DFT results

Q: What does r²SCAN+rVV10 give for the band of the torsion of OH bonded to Si (mixed with the bend of SiH bonded to two N and O; the lower in wavenumber of 2 such; one mode per cell) at the reacting site after the step Hf-O-H* + SiH(NMe2)3 → Hf-O-SiH(NMe2)2* + HNMe2 (earlier: HfCl4 binds at O-H and loses Cl as HCl, then H2O replaces the grafted group's Cl with OH, releasing HCl (three times)) on α-cristobalite SiO2(101) with a single-silanol density of 4.9 nm⁻² (slab model with a cell area of 1.6 nm²) (remark: the product may have lower forms)?
A: The contribution of the assigned motion to the band is 54 %.